Calculated properties

| crystal | case | method | remark | out-of-plane electronic polarizability per unit area divided by ε_0 (slope of potential step vs. field) [Å] |
|---|---|---|---|---|
| α-In2Se3-type monolayer of In2Se3 in its polar form | the polar form is taken with its fourfold metal below and sixfold above, in an applied vertical field D/ε0, positive upward, atoms held fixed | HSE06 on r²SCAN+rVV10 geometries | not checked against measurements | 8.34 |
| AbbA BccB stacking configuration of a parallel GaSe bilayer | sites lettered from the bottom, anions in capitals, in an applied vertical field D/ε0, positive upward, atoms held fixed | LDA | not checked against measurements | 13.50 |